Calculated properties

According to r2SCAN+rVV10, a shorted capacitor of polar (Pca21) ZrO2 (001) between Nb(110) electrodes (8 cation planes thick, bcc Nb strained to fit the film, abrupt single-domain model, polarization counted from cubic fluorite, planes counted from the interface that the polarization points away from) (remark: not checked against measurements) has an out-of-plane polar cation-anion offset in cation plane 2 of 0.26 Å, an out-of-plane polar cation-anion offset in cation plane 3 of 0.27 Å, an out-of-plane polar cation-anion offset in cation plane 4 of 0.27 Å, an out-of-plane polar cation-anion offset in cation plane 5 of 0.28 Å, an out-of-plane polar cation-anion offset in cation plane 6 of 0.27 Å and an out-of-plane polar cation-anion offset in cation plane 7 of 0.27 Å. According to DFT (PBEsol), the band of the Ge-H stretch of GeH bonded to three Si (one mode per cell) at the reacting site after the step H* + H* → H2(g) (with one atom from each of two neighbouring top atoms that aren't dimerised (SiH-H and GeH-H); each site atom also has an outer H) on Si(001)-(2×1):H surface (slab model with a cell area of 2.4 nm²) (remark: not checked against measurements; the product may have lower forms; rough, from few k-points) has an infrared intensity (per cell, summed over both in-plane directions) of 40 km/mol. According to r2SCAN+rVV10, one Cs atom on free-standing monolayer h-BN with a single B vacancy whose 3 rim atoms are replaced by O (remark: not checked against measurements) has a barrier to pass through the sheet from where it lands of 7.32 eV. According to rev-vdW-DF2, Zn(C₂H₅)₂F on the (110) surface of molybdenum (remark: this method missed its lab check; a bond is so stretched that an adsorbate may be little more than its pieces; some starts fell apart, so it may be short-lived) has a formation energy (against Zn(s), CH4(g), HF(g) and H2(g)) of 0.98 eV. According to ωB97M-V//ωB97X-D3(BJ), the electron-induced heterolytic cleavage ZnFCl → ZnCl⁺ + F⁻ in the gas phase (remark: not checked against measurements) has a thermochemical threshold energy at 0 K of 10.70 eV. According to detailed balance with unit sticking on optB88-vdW//rev-vdW-DF2, AlCpCl2 adsorbed on Al/Co-terminated CoAl(110) (remark: the same calculation in rev-vdW-DF2 missed its lab check on binding energies) has a log10 of the desorption rate constant in s⁻¹ (200 °C) of -12.7, a log10 of the desorption rate constant in s⁻¹ (300 °C) of -7.2 and a log10 of the desorption rate constant in s⁻¹ (400 °C) of -3.3. According to DFT (r2SCAN), polar orthorhombic (Pca21) Hf0.5Zr0.5O2 with In on 12.5% of the cation sites and compensating vacancies on 3.12% of the O sites (stress-free, one quasi-random Hf14Zr14In4O62 cell) (remark: not checked against measurements) has a mean optical permittivity of 4.77. At the r2SCAN ΔSCF on r2SCAN+rVV10 geometries level, a Mo atom (bonded to 5 Cl, and to 3 Ru of the surface) of intact adsorbed MoCl5 on bare Ru(0001) (coverage 0.99 per nm²) (remark: its lab check passed, but had no case like this; its calibration, in a metal, may not carry over; about the mean of a spin-split line; less sure for a transition metal in a compound) shows a core-level Mo 3d5/2 binding energy (from the Fermi level, calibrated to one measured line) of 228.50 eV. At the DFT (r2SCAN) level, a Si atom (bonded to 3 O at 1.60 to 1.62 Å and 1 F at 1.61 Å; bonded to the added F; 2.9 Å into the amorphous SiO2 from the electrode's outer plane) at F on O's site (2.4 Å into the amorphous SiO2 from the electrode's outer plane) in a stack of amorphous SiO₂ sandwiched between Ru(0001) electrodes with 1.1 additional O atoms/nm² (remark: one small model of the interface) shows a Bader charge of Si (ground state) of 3.36 e and a gain of electrons on the atom with a core hole (in the bands within about 1 eV of the Fermi level) of 0.02. At the r2SCAN-D4//PBE0-D3(BJ) level, the gas-phase reaction SiMe3(SiCl3) → SiMe3 + SiCl3 shows a bond dissociation enthalpy at 298 K of 318.8 kJ/mol. According to DD-PBE0 on HSE06 geometries, the complex formed by N replacing O and N replacing O (N(O)–N(O)) in bixbyite indium oxide (charge +1, spin 1/2, about C2 symmetry, nucleus: O with 4 In at 2.16 to 2.22 Å, 3.44 Å from the atom with the most spin, mean of 2 alike) has an isotropic ¹⁷O hyperfine coupling a of 2.54 MHz, an axial ¹⁷O hyperfine coupling b (A∥ = a + 2b) of 0.58 MHz, a quadrupole coupling eQVzz/h of ¹⁷O of 1.40 MHz and a net spin on the atom (in its Voronoi cell) of -0.003 electrons. At the HSE06 ΔSCF on r2SCAN+rVV10 geometries level, a C atom (in C5HF6O2; bonded to H and 2 C) of reacted hexafluoroacetylacetone (enol) (split into C5HF6O2 (on Zr) and H (on O)) on hydroxylated monoclinic ZrO₂ (-111) facet with 4.5 μ-OH groups per nm² (at a coverage of 0.75/nm²) (remark: its lab check passed, but had no case like this; other products may be lower) shows a core-level C 1s binding energy (from the vacuum level of the adsorbate-free surface, calibrated to one measured line) of 290.14 eV. At the DFT (r2SCAN) level, an O atom (bonded to 1 In and 2 Ga; 3.92 Å from the defect) at interstitial H (charge -1; as H on metal; nearest metals Ga at 1.6 Å, In at 2.5 Å, Ga at 3.0 Å, Ga at 3.2 Å and Ga at 3.5 Å) in amorphous InGaO_x (In/Ga = 1/5) (remark: not checked against measurements; a learned potential made the glass; usually not the lowest form at this charge; without the cell's charged background, about 0.2 eV higher per unit of positive charge; with the core hole its sign may differ) shows an initial-state O 1s binding-energy shift (relative to its element's mean in the defect-free film) of 0.59 eV and an initial-state O 1s binding-energy shift (relative to the same atom without the defect) of -0.02 eV. According to hybrid DFT (HSE06), Mn on Si's site in 4H-SiC in P63mc (4H polytype, charge -2, spin 5/2, on the hexagonal site of Si, about C3v symmetry, nucleus: Si with 4 C at 1.82 to 1.90 Å, 3.08 Å from the atom with the most spin, mean of 3 alike) (remark: the isotropic part lacks core polarization) has an isotropic ²⁹Si hyperfine coupling a of -4.93 MHz and an axial ²⁹Si hyperfine coupling b (A∥ = a + 2b) of -0.48 MHz. At the RPBE ΔSCF on r2SCAN+rVV10 geometries level, a C atom (in C9H15Pt; bonded to 3 C and Pt) of the adsorbed product of the step Pt(MeCp)Me3 → C9H15Pt* + H* (Pt(MeCp)Me3 dissociates at a C-H bond of the ring's methyl) on clean Ir(111) (at a coverage of 0.98/nm²) (remark: its lab check passed, but had no case like this; the product may have lower forms) shows a core-level C 1s binding energy (from the Fermi level, calibrated to one measured line) of 285.02 eV. At the RPBE on r2SCAN+rVV10 geometries level, single Ir atom on suspended pristine graphene, 4% biaxial tension applied (remark: the same calculation in r2SCAN+rVV10 missed its lab check) shows a binding energy (at its deepest site, against the free atom, positive if bound) of 0.95 eV and an energy relative to the free atom (at the transition state for passing through) of 4.57 eV. At the r2SCAN+rVV10 level, Na/F co-doped SrTiO₃ perovskite (1 Na replacing Sr and 1 F replacing O per 4 f.u.) (lowest-energy configuration found, zero stress, space group Cm, pseudocubic axes with a ≤ b ≤ c) (remark: not checked against measurements; the cell is polar, so this may be a frozen ferroelectric's response; omits the quantum motion that keeps real SrTiO3 non-polar; includes local shifts around the defects) shows an ionic polarization from formal charges of 16.6 μC/cm². At the CCSD(T)//ωB97X-D3(BJ) level, the Y(SiH₃)Cl + Cl channel of gas-phase Y(SiH₃)Cl₂ dissociation (remark: not checked against measurements) shows a bond dissociation energy at 0 K of 5.41 eV. At the r2SCAN + a Boltzmann size-effect model level, CsCl-type PdAl ((110) single crystal, in-plane transport perpendicular to [001], fully diffuse surface scattering (p = 0)) (remark: not checked against measurements; its bulk resistivity comes from a calculation that missed its lab check) shows a square-wire resistivity at 295 K (5 nm wide) of 25.4 μΩ cm, a square-wire resistivity at 295 K (10 nm wide) of 16.4 μΩ cm and a square-wire resistivity at 295 K (20 nm wide) of 11.8 μΩ cm. According to HISS, O at an interstitial site in amorphous In-Ga-Zn oxide (In:Ga:Zn = 1:3:2 at. ratio) (site of a peroxide dumbbell at defect charge 0, one O lying 1.92 Å from Ga and 2.12 Å from Zn, its partner 1.89 Å from Ga and 2.00 Å from Zn) (remark: a learned potential made the glass; not checked against measurements, and a related check on crystals missed; a single hole may be bound too weakly; one site in one model) has a transition level below conduction band (0/-1) of 1.04 eV, a transition level below conduction band (-1/-2) of 1.91 eV, a transition level above valence band (0/-1) of 2.72 eV and a transition level above valence band (-1/-2) of 1.86 eV. At the r2SCAN+rVV10 level, Gd-doped polar orthorhombic Hf₀.₅Zr₀.₅O₂ (Pca2₁) with Gd on 6.25% of cation sites and charge-compensating vacancies on 1.56% of O sites ((001) film, biaxial strain ε = +3%, one Hf₁₅Zr₁₅Gd₂O₆₃ quasirandom cell, lowest-lying unconstrained +P to −P path found, 32 f.u.) (remark: 4f levels left out) shows a volume per cation site (at the transition state) of 35.55 Å³ and a theoretical band gap (at the transition state) of 3.80 eV. At the transition-state theory on rev-vdW-DF2//r2SCAN+rVV10 level, the reaction HfCp(OMe)3 → C8H13HfO3* + H* (by C-H scission; HfCp(OMe)3 = (cyclopentadienyl)trimethoxohafnium) at a full inhibitor layer of (dimethylamino)trimethylsilane (bound by SiMe3(NMe2) → SiC5H14N* + ½ H2; 2.0 per nm²) on clean W(110) (10 Pa gas pressure, 1.48 nm² cell) (remark: not checked against measurements; the inhibitors move aside, over an unknown barrier; with estimated vibrations) shows a Arrhenius activation energy of the reaction from the adsorbed state (250 °C) of 0.83 eV, a log10 of the rate constant of the reaction from the adsorbed state in s⁻¹ (250 °C) of -0.9, a log10 of the reverse rate constant in s⁻¹ (250 °C) of 1.3 and a log10 of the reaction probability per collision (250 °C) of -14.6. At the HSE06 (relaxed in HSE06) level, a single N-for-O substitution in amorphous-phase InGaZnO₄ (fourfold-coordinated O site, originally 1.97 Å from Zn, 2.01 Å from Ga, 2.11 and 2.54 Å from two In) (remark: a learned potential made the glass; not checked against measurements, and a related check on crystals missed; one site in one model) shows a reaction energy of filling the O vacancy (negative if favourable) (from ½N2, charge 0 when empty and -1 when filled, Fermi level at the conduction band minimum) of 0.65 eV and a reaction energy of filling the O vacancy (negative if favourable) (from ½N2, charge +2 when empty and -1 when filled, Fermi level at the conduction band minimum) of 0.14 eV. According to HSE06 on r2SCAN geometries, a Ga atom (bonded to 5 O at 1.85 to 2.05 Å) in amorphous In-Ga-Zn oxide (In:Ga:Zn = 4:1:1) (defect-free, quenched sample 4) (remark: such values missed their lab check; a learned potential made the glass; the sign means little, as η is near 1) has a quadrupole coupling C_Q of ⁷¹Ga of 14.5 MHz. According to binary-encounter-Bethe (BEB) theory on Hartree-Fock orbitals with an ωB97M-V threshold, gaseous Mo(tBu)Cl5 (name: (tert-butyl)pentachloromolybdenum) (remark: not checked against measurements; Hartree-Fock's electronic state may differ from DFT's) has a total electron-impact ionization cross section at 70 eV of 29.3 Å², a total electron-impact ionization cross section at 100 eV of 28.5 Å², a total electron-impact ionization cross section at 200 eV of 22.4 Å², a total electron-impact ionization cross section at 500 eV of 13.1 Å² and a total electron-impact ionization cross section at 1000 eV of 7.89 Å². At the r2SCAN ΔSCF on r2SCAN+rVV10 geometries level, a C atom (in C6H16MoN3; bonded to 3 H and C; one of 3 alike) of the adsorbed product of the step O-Mo(NtBu)2(NMe2)* → O-Mo(NtBu)(NMe2)(NH)* + Me2C=CH2 (earlier: Mo(NtBu)2(NMe2)2 binds at O-H and loses NMe2 as HNMe2) on α-cristobalite SiO₂(101) with 4.9 Q³ silanols/nm² (at a coverage of 0.61/nm²) (remark: its lab check passed, but had no case like this; the product may have lower forms) shows a core-level C 1s binding energy (from the vacuum level of the adsorbate-free surface, calibrated to one measured line) of 290.31 eV. According to r2SCAN+rVV10, an SnS-type monolayer of GeS (in a form with the polar displacement turned along the zigzag axis, on the polar form's lattice) (remark: not checked against measurements) has an energy relative to the polar form of 848.05 meV per 4-atom cell. According to HSE06 (relaxed in HSE06) + transition-state theory with r2SCAN prefactors, H at an interstitial site in amorphous In-Ga-Zn oxide (In:Ga:Zn = 5:1:3 at. ratio) (simulation cell of 168 atoms, sample ID 3) (remark: a learned potential made the glass; the activation energy is too high, to judge by measurements) has a log10 of the defect's diffusivity in cm²/s (charge +1, at 100 °C) of -18.4, a log10 of the defect's diffusivity in cm²/s (charge +1, at 200 °C) of -14.9, a log10 of the defect's diffusivity in cm²/s (charge +1, at 300 °C) of -12.6 and a log10 of the defect's diffusivity in cm²/s (charge +1, at 400 °C) of -11.1. According to DFT (r2SCAN), a freestanding 2.97-nm-thick (111)-oriented thin film of cubic cobalt disilicide (CoSi₂) in #225 ([10-1] transport at 300 K, 29-atomic-layer slab with two Si-terminated surfaces, each cleaved 1.53 Å above the underlying Si layer, from projections onto atom-centered spheres) has a share of the ballistic conductance (layer 13 from the top, Si) of 1.2 %, a share of the ballistic conductance (layer 14 from the top, Si) of 1.1 %, a share of the ballistic conductance (layer 15 from the top, Co) of 7.9 %, a share of the ballistic conductance (layer 16 from the top, Si) of 1.1 %, a share of the ballistic conductance (layer 17 from the top, Si) of 1.2 % and a share of the ballistic conductance (layer 18 from the top, Co) of 8.5 %. According to HSE06 (partly with r2SCAN force constants) + T-matrix and Boltzmann transport, a substitutional Ni dopant (Ni(C)) in diamond (carbon) (charge state -1, 3 unpaired electrons, free-carrier scattering neglected, defect concentration 1 × 10²⁰ cm⁻³) (remark: the same calculation in r2SCAN missed its lab check on dopants that give free carriers; leaves out scattering by the defect's spin or reorientation; from a small supercell, whose images affect the defect strongly) has a lattice thermal conductivity at 300 K (free paths limited by boundaries to 20 nm) of 64.4 W/(m K), a lattice thermal conductivity at 300 K (free paths limited by boundaries to 100 nm) of 176 W/(m K) and a lattice thermal conductivity at 300 K (free paths limited by boundaries to 1000 nm) of 344 W/(m K). At the HSE06 on r2SCAN geometries level, Te_As substitutional defect at a 90° Shockley partial with As core in cubic gallium arsenide (GaAs) in #216 (Burgers vector 1/6⟨112⟩, line along ⟨110⟩, glide plane (111), core structure: glide set, with the double-period reconstruction, one defect per 16.0 Å of line) (remark: the same calculation in r2SCAN missed its lab check in Si; includes the potential of a charged line, which depends on the cell) shows a binding energy to the dislocation (positive if they attract, Fermi level 0.25 eV above the valence band) of -0.06 eV and a binding energy to the dislocation (positive if they attract, Fermi level 1.11 eV above the valence band) of 1.55 eV. At the rev-vdW-DF2//r2SCAN+rVV10 level, SiH2(NEt2)2 adsorbed on fluorinated wurtzite ZnO(10-10), with 11.9 F per nm² (coverage 0.50 per nm², reacted: its Si on 1 F, rearranged, and in the adsorbate 1 Si-H bond opened and 1 N-H bond formed, and in the surface 1 Zn-F bond opened and 1 Zn-F bond formed) (remark: not checked against measurements; electrons probably enter the slab's conduction band, so it's sensitive to the cell and method; the surface is metastable, as it has a lower form; other products may be lower) shows a reactive adsorption energy from the gas (negative if exothermic) of -1.97 eV.